WAl5 in P6322, Bi on the Al site (site 3 of 3), 1 in 30
functional: DFT-PBEsol
density of states within about 0.4 eV of the Fermi level: 0.239 states/eV per atom

TiB in Pnma
functional: DFT (r2SCAN)
density of states within about 0.4 eV of the Fermi level: 0.491 states/eV per atom

CsUZrTe5 in Pmma, neutral U vacancy, 32-atom cell
functional: DFT (LDA)
density of states within about 0.4 eV of the Fermi level: 0.925 states/eV per atom
spin polarisation near the Fermi level: 44.02 %
largest spin moment on one atom: 1.404 μB

Ir5Rh4Co in P4/mmm, Ag on the Ir site (site 2 of 3), 20% Ag
functional: PBEsol+SOC
density of states within about 0.4 eV of the Fermi level: 1.189 states/eV per atom
net spin moment of the cell: 1.689 μB
largest spin moment on one atom: 1.531 μB
largest orbital moment on one atom, in size: 0.072 μB

BaSr2RhO5 in Immm, In on the Rh site, 1 in 4
functional: DFT (r2SCAN)
remark: doubtful
density of states within about 0.4 eV of the Fermi level: 0.250 states/eV per atom
spin polarisation near the Fermi level: -70.58 %
net spin moment of the cell: 4 μB
largest spin moment on one atom: 0.959 μB

Y6Zn5Sn in C2/m
functional: r²SCAN+rVV10
density of states within about 0.4 eV of the Fermi level: 0.658 states/eV per atom

WRh3 in P63/mmc
functional: rev-vdW-DF2
density of states within about 0.4 eV of the Fermi level: 0.698 states/eV per atom

SnSi3CGe3 in R3m, Ga on the Sn site, 1 in 4
functional: MS1
density of states within about 0.4 eV of the Fermi level: 0.114 states/eV per atom

NiCu in R-3m, neutral H at an interstitial site, 36-atom cell
functional: DFT (r2SCAN)
density of states within about 0.4 eV of the Fermi level: 0.797 states/eV per atom
spin polarisation near the Fermi level: -59.39 %
net spin moment of the cell: 10.33 μB
largest spin moment on one atom: 0.679 μB

Ta4CuGa in P4/mcc
functional: GAM
density of states within about 0.4 eV of the Fermi level: 0.728 states/eV per atom

V3B2 in P4/mbm, Te substituting for B, 1 in 12
functional: DFT (LDA)
density of states within about 0.4 eV of the Fermi level: 0.439 states/eV per atom

SrCa3Pd4P4 in Pmm2
functional: DFT-PBEsol
density of states within about 0.4 eV of the Fermi level: 0.414 states/eV per atom
highest zone-centre vibration of the computed cell: 347.6 cm⁻¹
Poisson's ratio (Hill average): 0.323
longitudinal speed of sound in a polycrystal: 5.011 km/s
transverse speed of sound in a polycrystal: 2.562 km/s
elastic Debye temperature: 315.3 K

rocksalt GaTe in Fm-3m
functional: optB88-vdW
density of states within about 0.4 eV of the Fermi level: 0.380 states/eV per atom

Y4BSe2S in Cmmm
functional: DFT (LDA)
density of states within about 0.4 eV of the Fermi level: 0.313 states/eV per atom

Heusler TiCo2Al in Fm-3m, W substituting for Ti, 12.5% W
functional: optB88-vdW
density of states within about 0.4 eV of the Fermi level: 0.590 states/eV per atom
spin polarisation near the Fermi level: 38.03 %
net spin moment of the cell: 10.01 μB
largest spin moment on one atom: 0.713 μB

Hf5Sn3 in P63/mcm
functional: OFR2
density of states within about 0.4 eV of the Fermi level: 0.597 states/eV per atom

CaMnIn4Se8 in R3m, S substituting for Se (next to 4 In), 1 in 16
functional: DFT-PBEsol
density of states within about 0.4 eV of the Fermi level: 0.185 states/eV per atom
spin polarisation near the Fermi level: 42.47 %
net spin moment of the cell: 9.473 μB
largest spin moment on one atom: 4.150 μB

NbIr7 in Fm-3m, neutral missing Nb atom, 32-atom cell
functional: hybrid DFT (HSE06)
density of states within about 0.4 eV of the Fermi level: 0.580 states/eV per atom

TaWCr2 in P4/mmm
functional: r²SCAN+rVV10
density of states within about 0.4 eV of the Fermi level: 0.592 states/eV per atom

MnCo3Ni3 in P63/m
functional: DFT-PBEsol
density of states within about 0.4 eV of the Fermi level: 1.267 states/eV per atom
spin polarisation near the Fermi level: 2.06 %
largest spin moment on one atom: 2.657 μB

ZrZn3 in Pm-3m, neutral antisite Zn on the Zr sublattice, 32-atom cell
functional: DFT (LDA)
density of states within about 0.4 eV of the Fermi level: 0.626 states/eV per atom

TiNi4Cu3 in Fmmm, Ta on the Ti site, 1 in 4
functional: DFT (LDA)
density of states within about 0.4 eV of the Fermi level: 0.609 states/eV per atom

WRu2 in C2/c
functional: optB88-vdW
density of states within about 0.4 eV of the Fermi level: 0.819 states/eV per atom

Ni6AgIn4Bi in Imm2, Au on the Ni site (site 1 of 2), 1 in 18
functional: r²SCAN+SOC
density of states within about 0.4 eV of the Fermi level: 0.497 states/eV per atom

Ti2Mo6CN3 in C2, neutral missing Mo atom (next to 3 N), 36-atom cell
functional: DFT-PBEsol
density of states within about 0.4 eV of the Fermi level: 0.529 states/eV per atom

K2NaZnF6 in I4/m, Sr substituting for K, 1 in 6
functional: DFT (r2SCAN)
density of states within about 0.4 eV of the Fermi level: 0.501 states/eV per atom

Ag3SiTe4 in I-42m, As substituting for Si, 1 in 5
functional: vdW-DF2
density of states within about 0.4 eV of the Fermi level: 0.507 states/eV per atom

WMn2 in Fd-3m
functional: HSEsol
density of states within about 0.4 eV of the Fermi level: 0.800 states/eV per atom

Pd3Se8 in R-3, Ni on the Pd site, 1 in 9
functional: hybrid DFT (HSE06)
density of states within about 0.4 eV of the Fermi level: 0.449 states/eV per atom

Y2Pt8P in Cm, neutral missing Pt atom (site 4 of 5), 33-atom cell
functional: hybrid DFT (HSE06)
density of states within about 0.4 eV of the Fermi level: 0.360 states/eV per atom

La2CuPd5Ni4 in Cmmm
functional: DFT-PBEsol
density of states within about 0.4 eV of the Fermi level: 0.985 states/eV per atom

Ba2Rh in P-3m1
functional: SCAN+rVV10
density of states within about 0.4 eV of the Fermi level: 0.596 states/eV per atom